DFT results

K2LiPuCl6 (P21/c) | r2SCAN+rVV10 | magnetization M 0.5 Bohr magnetons per atom
Y3Mg3CuAuGa (P-6) | r2SCAN meta-GGA | modulus of rigidity 33.0 GPa | modulus of elasticity 85.2 GPa | Poisson ratio 0.29 | ρ 5.56 g/cm^3 | inverse volume compressibility 68.0 GPa | Ranganathan–Ostoja-Starzewski anisotropy index 1.7